Crystal  Case  Method  Result
aqueous [CoF4(OH)(H2O)]²⁻  octahedral, singlet  ωB97M-V/SMD//B3LYP-D4 with no outer waters  Co–F Wiberg bond index (min) 0.34; maximum Co–F Wiberg bond index 0.35; Co–OH Wiberg bond index 0.54; Wiberg bond index for Co–O(aqua) 0.21
aqueous [CoF2(H2O)4]  octahedral, quartet  ωB97M-V/SMD//B3LYP-D4 with no outer waters  Co–F Wiberg bond index (min) 0.22; maximum Co–F Wiberg bond index 0.23; Wiberg bond index for Co–O(aqua) 0.13